Computed values

| formula | space group | system | theory | remark | result | expt. |
|---|---|---|---|---|---|---|
| MgZnSi2O6 | C2/c | - | rigid-ion Morse (force field) | - | V/N 11.1 Å³ per atom | - |
| CdPbSSe | No. 156 | - | PET-OMAD-S+D3(BJ) (machine-learned potential) | - | formation energy -0.39 eV/atom | - |
| TaNbMo<sub>2</sub>S<sub>8</sub> | No. 6 | -3.6% uniaxial deformation along [010] | LDA | - | near-Fermi-level density of states (DOS, window half-width ≈ 0.4 eV) 0.511 states/eV per atom | - |
| Sr<sub>4</sub>CuNiO<sub>6</sub> | No. 63 | - | PBE+U | - | formation energy -2.37 eV/atom | - |
| LiInTe2 | P3m1 | - | B3LYP | - | calculated band-gap energy 1.04 eV | LiInTe2 (tetragonal, I-42d): band gap 1.5 eV (direct) |
| Ca2SiO4 | P63mc | - | r2SCAN | - | volumetric mass density 2.958 g/cc; nearest-neighbor distance averaged over all atoms 1.774 angstrom; a-axis length 5.452 angstrom; lattice constant c 7.513 angstrom; minimum nearest-neighbour distance for Ca 2.021 angstrom | density 3.053 g/cm³ (α, single crystal, single-crystal diffraction), a = 5.47, c = 7.23 Å (α, single crystal, single-crystal diffraction) |
| Au<sub>2</sub>Cu | No. 164 | (0001) in-plane biaxial strain of +0.75% | PBE | doubtful | mean in-plane stress σ<sub>∥</sub> (positive = tensile) 1.344 GPa | - |
| NbSi<sub>2</sub>CGe<sub>2</sub> | No. 156 | fixed ZrSi<sub>2</sub>CGe<sub>2</sub> cell | PBEsol | - | near-Fermi-level density of states (DOS, window half-width ≈ 0.2 eV) 0.418 states/eV per atom | - |